Computed values

Q: What does DFT-r2SCAN give for YRu2 (P63/mmc)?
A: The density is 9.14 g/cm³, the energy above competing phases is -123 meV/atom and the cohesive energy is 5.89 eV/atom.

Q: What does DFT-r2SCAN give for Ag4Hg2Ge2Se3S5 (P1) (no spin)?
A: The density is 5.88 g/cm³ and the cohesive energy is 2.92 eV/atom.

Q: What does DFT-PBEsol give for Ca5YGe3 (Imm2)?
A: The density is 3.21 g/cm³ and the states at Fermi level is 0.52 per eV per atom.

Q: What does DFT-r2SCAN give for CaCeHfPN5 (Fmmm)?
A: The density is 7.13 g/cm³, the energy above competing phases is 127 meV/atom and the cohesive energy is 5.82 eV/atom.

Experiment gives FeTa2O6 (P42/mnm) a density of 7.9 g/cm³ (tapiolite).
Q: What does DFT-r2SCAN give for FeTa2O6 (P42/mnm)?
A: The density is 8.21 g/cm³, the energy above competing phases is -14 meV/atom and the cohesive energy is 6.92 eV/atom.

Q: What does DFT-HSE06 give for Ag24(CO4)(AsO4)6(SO4) (R3)?
A: The density is 6.41 g/cm³ and the energy above competing phases is 30 meV/atom.

Q: What does DFT-r2SCAN give for K3LaF6 (P2_1/c)?
A: The density is 3.11 g/cm³, the energy above competing phases is 64 meV/atom and the cohesive energy is 4.70 eV/atom.

Q: What does DFT-r2SCAN give for Ti5Ge3 (P6_3/mcm)?
A: The density is 5.92 g/cm³, the energy above competing phases is -44 meV/atom, the cohesive energy is 5.13 eV/atom and the states at Fermi level is 0.55 per eV per atom.

Q: What does DFT-r2SCAN give for RhAuZn (Pmma)?
A: The density is 13.59 g/cm³, the energy above competing phases is 74 meV/atom, the cohesive energy is 3.64 eV/atom and the states at Fermi level is 0.44 per eV per atom.

Q: What does r²SCAN+rVV10 give for KLa2AgTe4 (P2_1/c)?
A: The density is 5.40 g/cm³, the energy above competing phases is 33 meV/atom and the cohesive energy is 4.26 eV/atom.

Q: What does DFT-r2SCAN give for YAg3 (I4/mmm)?
A: The density is 8.51 g/cm³, the energy above competing phases is 52 meV/atom, the cohesive energy is 3.39 eV/atom and the states at Fermi level is 0.51 per eV per atom.

Q: What does DFT-r2SCAN give for ZrFe4Al8 (I4/mmm)?
A: The density is 4.81 g/cm³, the energy above competing phases is -30 meV/atom, the cohesive energy is 4.46 eV/atom and the states at Fermi level is 0.42 per eV per atom.